Mg6O5S in P2/m, uniaxial strain ∥ [010]: -0.75%
functional: DFT (PBEsol)
mean atomic volume: 10.6 Å3/atom